Calculated properties

| formula | functional | return barrier [eV] |
|---|---|---|
| atom of cadmium dislodged from its site in a GaP lattice held at −1% strain | PBEsol with the dimer method | 0.345 |
| atom of thallium dislodged from its site in a GaSb lattice held at +2% strain | PBEsol with the dimer method | 0.469 |